rev-vdW-DF2 run on reaction W(Cp)* + O* → W* + cyclo[CH(O)CHCHCHCH]* on W(110) (remark: the saddle is only one stage's, and another may be higher; the barrier may be too low, as DFT didn't follow the whole path; DFT didn't follow the whole path) finished: d_TS(W-C), breaking bond = 3.37 Å, d_TS(C-O), forming bond = 1.49 Å, rigid-slab imaginary frequency at the first-order saddle point, given as a positive number = 117 cm-1, q_ads(TS), net Bader charge = -1.85 e, ΔE_ZPE‡ for the forward reaction = -0.07 eV